| Formula | Symmetry | Theory | Remark | Formation energy per atom [eV/atom] |
|---|---|---|---|---|
| MoTa5 | P-3m1, #164 | RPA@r2SCAN | - | -0.03 |
| Al2AsGa2PSb2 | C2, #5 | WC | - | -0.26 |
| Ag2Pt | I4/mmm, #139 | hybrid DFT (HSE06) | doubtful: it includes the strain energy of another functional's geometry | -0.02 |
| Be2PAt | I-42d | LAK | doubtful: it includes the strain energy of another functional's geometry | -0.30 |
| MgPb2SnSe4 | C2/m | mBEEF | doubtful: it includes the strain energy of another functional's geometry | -0.64 |
| CdPb3Te4 | C2/m, #12 | PET-OMAD-S (machine-learned potential) | - | -0.34 |
| C6NbTi5 | P-3m1, #164 | hybrid DFT (HSE06) | - | -0.99 |
| CdHg2S2Te2Zn | Amm2, #38 | MACE-MPA-0 (machine-learned potential) | - | -0.33 |